{"compound": "CuAu3", "space_group": "Pm-3m", "system": "r2SCAN structure", "method": "PBEsol + Boltzmann transport with a constant mean free path", "remark": "the same calculation in r2SCAN missed its lab check", "ordinary weak-field Hall coefficient at 295 K (negative if electron-like) [×10⁻¹⁰ m³/C]": -0.671}
{"compound": "Heusler Pd2HfAl", "system": "at the r2SCAN equilibrium geometry", "method": "r2SCAN + Boltzmann transport with a constant mean free path", "remark": "this method missed its lab check; the lattice has imaginary phonons at 295 K in one or more functionals; the bands' parts of the mean Hall coefficient nearly cancel, so unequal scattering could change even its sign", "ordinary weak-field Hall coefficient at 295 K (negative if electron-like) [×10⁻¹⁰ m³/C]": 0.123}
{"compound": "LaPdSn", "space_group": "Pnma", "system": "r2SCAN structure, axes b < a < c", "method": "r2SCAN + Boltzmann transport with a constant relaxation time", "remark": "this method missed its lab check on Hall coefficients for a constant mean free path", "ordinary weak-field Hall coefficient at 295 K (negative if electron-like) (field along a) [×10⁻¹⁰ m³/C]": 4.68, "ordinary weak-field Hall coefficient at 295 K (negative if electron-like) (field along b) [×10⁻¹⁰ m³/C]": -0.827, "ordinary weak-field Hall coefficient at 295 K (negative if electron-like) (field along c) [×10⁻¹⁰ m³/C]": 6.73, "ordinary weak-field Hall coefficient at 295 K (negative if electron-like) (averaged over directions) [×10⁻¹⁰ m³/C]": 3.53}
{"compound": "Mg3In", "space_group": "R-3m", "system": "r2SCAN structure", "method": "PBEsol + Boltzmann transport with a constant mean free path", "remark": "the same calculation in r2SCAN missed its lab check", "ordinary weak-field Hall coefficient at 295 K (negative if electron-like) (field along a) [×10⁻¹⁰ m³/C]": 0.549, "ordinary weak-field Hall coefficient at 295 K (negative if electron-like) (field along c) [×10⁻¹⁰ m³/C]": -1.60, "ordinary weak-field Hall coefficient at 295 K (negative if electron-like) (averaged over directions) [×10⁻¹⁰ m³/C]": -0.167}
{"compound": "Y2CoGa8", "space_group": "P4/mmm, #123", "system": "at the r2SCAN equilibrium geometry", "method": "PBEsol + Boltzmann transport with a constant relaxation time", "remark": "the same calculation in r2SCAN missed its lab check on Hall coefficients for a constant mean free path; so anisotropic that a polycrystal's value can lie far from the mean", "ordinary weak-field Hall coefficient at 295 K (negative if electron-like) (field along a) [×10⁻¹⁰ m³/C]": -1.90, "ordinary weak-field Hall coefficient at 295 K (negative if electron-like) (field along c) [×10⁻¹⁰ m³/C]": -3.34, "ordinary weak-field Hall coefficient at 295 K (negative if electron-like) (averaged over directions) [×10⁻¹⁰ m³/C]": -2.38}
{"compound": "NbAu2", "space_group": "P6/mmm, #191", "system": "at the r2SCAN equilibrium geometry", "method": "PBEsol + Boltzmann transport with a constant mean free path", "remark": "the same calculation in r2SCAN missed its lab check; the lattice has imaginary phonons at 295 K in one or more functionals; a component's sign depends on the scattering that is assumed; so anisotropic that a polycrystal's value can lie far from the mean", "ordinary weak-field Hall coefficient at 295 K (negative if electron-like) (field along a) [×10⁻¹⁰ m³/C]": -0.847, "ordinary weak-field Hall coefficient at 295 K (negative if electron-like) (field along c) [×10⁻¹⁰ m³/C]": 12.2, "ordinary weak-field Hall coefficient at 295 K (negative if electron-like) (averaged over directions) [×10⁻¹⁰ m³/C]": 3.52}
{"compound": "Y3GaC", "space_group": "Pm-3m, #221", "system": "at the r2SCAN equilibrium geometry", "method": "r2SCAN + Boltzmann transport with a constant relaxation time", "remark": "this method missed its lab check on Hall coefficients for a constant mean free path; its Fermi surface is small, so slight doping could change this greatly", "ordinary weak-field Hall coefficient at 295 K (negative if electron-like) [×10⁻¹⁰ m³/C]": -373}
{"compound": "Ni2CuSn", "space_group": "Fm-3m", "system": "r2SCAN structure", "method": "r2SCAN + Boltzmann transport with a constant relaxation time", "remark": "this method missed its lab check on Hall coefficients for a constant mean free path; the lattice has imaginary phonons at 295 K in one or more functionals", "ordinary weak-field Hall coefficient at 295 K (negative if electron-like) [×10⁻¹⁰ m³/C]": 0.285}
{"compound": "alpha-ZrSb2", "system": "relaxed using the r2SCAN functional, c the shortest axis and b the longest", "method": "r2SCAN + Boltzmann transport with a constant mean free path", "remark": "this method missed its lab check; the mean Hall coefficient's sign depends on the scattering that is assumed; the bands' parts of the mean Hall coefficient nearly cancel, so unequal scattering could change even its sign; so anisotropic that a polycrystal's value can lie far from the mean", "ordinary weak-field Hall coefficient at 295 K (negative if electron-like) (field along a) [×10⁻¹⁰ m³/C]": 27.8, "ordinary weak-field Hall coefficient at 295 K (negative if electron-like) (field along b) [×10⁻¹⁰ m³/C]": 19.2, "ordinary weak-field Hall coefficient at 295 K (negative if electron-like) (field along c) [×10⁻¹⁰ m³/C]": -43.0, "ordinary weak-field Hall coefficient at 295 K (negative if electron-like) (averaged over directions) [×10⁻¹⁰ m³/C]": 1.34}
{"compound": "Ta2Be", "space_group": "I4/mcm, #140", "system": "at the r2SCAN equilibrium geometry", "method": "r2SCAN+SOC + Boltzmann transport with a constant relaxation time", "remark": "the same calculation in r2SCAN missed its lab check on Hall coefficients for a constant mean free path", "ordinary weak-field Hall coefficient at 295 K (negative if electron-like) (field along a) [×10⁻¹⁰ m³/C]": 0.878, "ordinary weak-field Hall coefficient at 295 K (negative if electron-like) (field along c) [×10⁻¹⁰ m³/C]": 4.91, "ordinary weak-field Hall coefficient at 295 K (negative if electron-like) (averaged over directions) [×10⁻¹⁰ m³/C]": 2.22}
{"compound": "YIr4B4", "space_group": "P42/n, #86", "system": "at the r2SCAN equilibrium geometry", "method": "PBEsol + Boltzmann transport with a constant relaxation time", "remark": "the same calculation in r2SCAN missed its lab check on Hall coefficients for a constant mean free path; so anisotropic that a polycrystal's value can lie far from the mean", "ordinary weak-field Hall coefficient at 295 K (negative if electron-like) (field along a) [×10⁻¹⁰ m³/C]": 4.13, "ordinary weak-field Hall coefficient at 295 K (negative if electron-like) (field along c) [×10⁻¹⁰ m³/C]": 0.804, "ordinary weak-field Hall coefficient at 295 K (negative if electron-like) (averaged over directions) [×10⁻¹⁰ m³/C]": 3.02}
{"compound": "BaAuSn3", "space_group": "I4mm, #107", "system": "at the r2SCAN equilibrium geometry", "method": "r2SCAN+SOC + Boltzmann transport with a constant mean free path", "remark": "the same calculation in r2SCAN missed its lab check; so anisotropic that a polycrystal's value can lie far from the mean", "ordinary weak-field Hall coefficient at 295 K (negative if electron-like) (field along a) [×10⁻¹⁰ m³/C]": 14.5, "ordinary weak-field Hall coefficient at 295 K (negative if electron-like) (field along c) [×10⁻¹⁰ m³/C]": 8.78, "ordinary weak-field Hall coefficient at 295 K (negative if electron-like) (averaged over directions) [×10⁻¹⁰ m³/C]": 12.6}
{"compound": "V", "space_group": "Im-3m", "system": "r2SCAN structure", "method": "r2SCAN + Boltzmann transport with a constant mean free path", "remark": "this method missed its lab check", "ordinary weak-field Hall coefficient at 295 K (negative if electron-like) [×10⁻¹⁰ m³/C]": 0.692}
{"compound": "Hf3AlN", "space_group": "Cmcm, #63", "system": "DFT-r2SCAN optimised structure, a0 < c0 < b0", "method": "LAK + Boltzmann transport with a constant mean free path", "remark": "the same calculation in r2SCAN missed its lab check; so anisotropic that a polycrystal's value can lie far from the mean", "ordinary weak-field Hall coefficient at 295 K (negative if electron-like) (field along a) [×10⁻¹⁰ m³/C]": 15.6, "ordinary weak-field Hall coefficient at 295 K (negative if electron-like) (field along b) [×10⁻¹⁰ m³/C]": 0.817, "ordinary weak-field Hall coefficient at 295 K (negative if electron-like) (field along c) [×10⁻¹⁰ m³/C]": -1.44, "ordinary weak-field Hall coefficient at 295 K (negative if electron-like) (averaged over directions) [×10⁻¹⁰ m³/C]": 4.99}
{"compound": "SrCd2Ga2", "space_group": "I4/mmm, #139", "system": "at the r2SCAN equilibrium geometry", "method": "r2SCAN+SOC + Boltzmann transport with a constant mean free path", "remark": "the same calculation in r2SCAN missed its lab check", "ordinary weak-field Hall coefficient at 295 K (negative if electron-like) (field along a) [×10⁻¹⁰ m³/C]": 2.26, "ordinary weak-field Hall coefficient at 295 K (negative if electron-like) (field along c) [×10⁻¹⁰ m³/C]": 1.02, "ordinary weak-field Hall coefficient at 295 K (negative if electron-like) (averaged over directions) [×10⁻¹⁰ m³/C]": 1.85}
{"compound": "LiRhIn2", "space_group": "Fm-3m, #225", "method": "RPBE + Boltzmann transport with electron-phonon scattering", "remark": "the same calculation in r2SCAN missed its lab check on Hall coefficients for a constant mean free path", "ordinary weak-field Hall coefficient at 295 K (negative if electron-like) [×10⁻¹⁰ m³/C]": 1.09, "phonon-limited Hall mobility at 295 K [cm²/(V s)]": 10}